SrNb2V2O11 (space group R-3m); DFT (r2SCAN); Pugh's ratio B/G: 2.38; longitudinal sound velocity vL: 6.39 km/s; sound velocity vT (shear mode): 3.31 km/s; average speed of sound: 3.71 km/s; T_Debye: 448 K; κph,min: 1.2 W/m·K
La2RhIr (space group Amm2); DFT (r2SCAN) (remark: metallic, and in good metals electrons carry most of the heat); Pugh's ratio B/G: 4.13; longitudinal sound velocity vL: 3.39 km/s; sound velocity vT (shear mode): 1.45 km/s; average speed of sound: 1.64 km/s; T_Debye: 170 K; κph,min: 0.42 W/m·K
Cr1 Si6 V2 (space group C222); DFT (r2SCAN) (remark: metallic, and in good metals electrons carry most of the heat); Pugh's ratio B/G: 1.13; longitudinal sound velocity vL: 9.14 km/s; sound velocity vT (shear mode): 5.82 km/s; average speed of sound: 6.40 km/s; T_Debye: 826 K; κph,min: 2.2 W/m·K
LaScP2 (space group R-3m); DFT (r2SCAN) (remark: metallic, and in good metals electrons carry most of the heat); Pugh's ratio B/G: 1.62; longitudinal sound velocity vL: 5.96 km/s; sound velocity vT (shear mode): 3.47 km/s; average speed of sound: 3.85 km/s; T_Debye: 403 K; κph,min: 0.88 W/m·K